Computed values

amorphous InGaZnO4 generated with a cooling rate of 3 K/ps, O atom (bonded to 2 In and 1 Ga; to 1 In and 1 Ga without the defect; 3.40 Å from the defect) at an O vacancy holding one H (charge -1; as H on metal; the missing O was bonded to 2 In, 1 Ga and 1 Zn; nearest metals Zn at 1.7 Å, Ga at 1.7 Å, In at 2.0 Å, In at 2.3 Å and Zn at 3.2 Å) | LAK on r2SCAN geometries (remark: such values missed their lab check; a learned potential made the glass; it may ionize in a larger cell; metals trap two of the electrons, and in HSE06 such forms are almost never as stable as charge +1) | oxygen-17 quadrupolar coupling C_Q 4.30 MHz